Q: What does r2SCAN+rVV10 give for Sc<sub>2</sub>ZrAs<sub>2</sub>Se<sub>2</sub> (P2<sub>1</sub>/m)?
A: The theoretical density is 5.04 g cm⁻³, the energy relative to competing phases is 64 meV per atom, the cohesion energy is 5.29 eV/atom and the electronic DOS g(E<sub>F</sub>) is 0.10 per eV per atom.

Q: What does r2SCAN give for Ce<sub>2</sub>MgFe<sub>2</sub> (P4/mbm)?
A: The enthalpy of formation is 0.17 eV/atom.

Q: What does r2SCAN give for HfMnPt<sub>2</sub> (Fm-3m)?
A: The volume per atom is 16.8 Å^3/atom.

Q: What does r2SCAN+rVV10 give for RaBiO2Br (Cmcm)?
A: The volume per atom is 24.0 Å^3/atom.